the reaction Sc(Me-amd)Cp2* → Sc(cyclo[CCHCHCHCH])(Me-amd)(Cp)* + H* on Sc/Si-terminated ScSi(010) (axes c < a < b) (Me-amd: N,N'-dimethylacetamidinate) was studied in r²SCAN+rVV10//rev-vdW-DF2 (remark: this method puts whole depositions too far uphill; an adsorbate's ring lies on the surface, and has nearly left its metal), where its reaction energy (each species adsorbed separately) equals -0.31 eV.

Within optB88-vdW//rev-vdW-DF2, AlF2(ads) → AlF(ads) + F(ads) on the Rh(100) surface (remark: this method puts whole depositions too far uphill) is found to have a reaction energy (each species adsorbed separately) of 0.52 eV.

Within optB88-vdW//rev-vdW-DF2, adsorbed Al(CH3)Cl → adsorbed Al(CH3) + adsorbed Cl on η2-CuAl(001) with Al/Cu termination, lattice axes labelled so that b < c < a (remark: this method puts whole depositions too far uphill) is found to have a reaction energy (each species adsorbed separately) of 0.06 eV.

the reaction Co(acac)3* → Co(acac)2* + acac* on Co(0001) (acac: acetylacetonate) was studied in RPBE//rev-vdW-DF2 (remark: this method puts whole depositions too far uphill), where its reaction energy (each species adsorbed separately) equals -0.06 eV.

The reaction F* + H* → HF(g) (recombinative desorption) at the two atoms of one dimer (Ge-F and Ge-H) on otherwise uncovered germanium (001) surface with 2×1 periodicity (2.56 nm² cell) was studied in rev-vdW-DF2//r²SCAN+rVV10 (remark: not checked against measurements), where its reaction energy (to the separated products) equals 1.24 eV, its reaction energy (to the adsorbed products, before desorption) equals 1.05 eV and its desorption energy of the gaseous product equals 0.19 eV.

The reaction La-O + H2S → La-SH + H-O of one molecule with one La-O bond in amorphous La2Si2O7 (mean over 2 typical bonds) was studied in rev-vdW-DF2 on r²SCAN+rVV10 geometries (remark: the same calculation in r2SCAN+rVV10 missed its lab check on reaction energies; a learned potential made the glass; the search is unsure in glasses with a metal; at some sites the attacked bond doesn't fully break), where its reaction energy (from the free gas and the empty glass, negative if favourable) equals 1.17 eV.

Within RPBE//rev-vdW-DF2, the reaction CH3CH2OH* → CH3CH2O* + H* on Ru(0001) precovered with 1.3 hfac per nm² (1.59 nm² cell, hfac: hexafluoroacetylacetonate) (remark: not checked against measurements) is found to have a reaction energy (each species adsorbed separately) of -0.40 eV.

the reaction Al(N(CH3)2)2* + ZrCpCl3* → Al(N(CH3)2)2Cl* + ZrCpCl2* on Al-terminated D023-ZrAl3(110) was studied in rev-vdW-DF2 (remark: this method puts whole depositions too far uphill), where its reaction energy (each species adsorbed separately) equals -0.59 eV.